Calculated properties

Crystal	Space group	Method	Result
Ca₂Pd₂Ga₃	C2/m	r2SCAN	free-carrier plasma frequency 4.14 eV; root mean square (RMS) electron velocity on the Fermi surface 5.99 ×10⁵ m/s; ρ·λ 19.3 ×10⁻¹⁶ Ω m²; smallest intraband plasma frequency 3.31 eV; maximum Drude plasma frequency 4.92 eV; figure of merit ρλ along the optimal transport axis 15.5 ×10⁻¹⁶ Ω m²
C₁₂H₂₅Cl₃CuN₄	R3	r2SCAN+rVV10	Vzz(Cu) 18.6 ×10²¹ V/m²; asymmetry parameter of the electric field gradient at Cu 0.00; Cu NQCC (absolute value) 98.9 MHz; highest-frequency Cu NQR line 49.5 MHz; Vzz(Cl) 9.68 ×10²¹ V/m²; asymmetry parameter of the electric field gradient at Cl 0.21
Li4CrO4	Cmcm	HSE06	calculated bandgap 3.34 eV
Sr₂NiO₃F	I4mm	r2SCAN+U	cell volume per atom 13.2 Å^3/atom
Y4Ru7Ge6	Im-3m	r2SCAN	Y 4d projected DOS at the Fermi level (states/eV per Y atom) 0.21; Ru 4d projected DOS at the Fermi level (states/eV per Ru atom) 1.04; Ge 4s projected DOS at the Fermi level (states/eV per Ge atom) 0.018; Ge 4p projected DOS at the Fermi level (states/eV per Ge atom) 0.25
InTiF6	P-1	r2SCAN+U	hole mass mh at 16° off the b-axis 11 m_0; hole effective mass along a direction 23° from [101̄] 25 m_0
Na₂CaCeTe₄	P2/m	r2SCAN+rVV10	m*_DOS (electrons) 39 m_0; effective DOS Nc (T = 300 K) 6e+21 cm⁻³; energy distance from the lowest conduction band to the next 0.00 eV; mh 1.6 m_0; hole DOS effective mass 3.7 m_0; effective density of states in the valence band at 300 K 1.8e+20 cm⁻³
YMgPdIn	F4̄3m	r2SCAN	cell volume per atom 21.3 Å^3/atom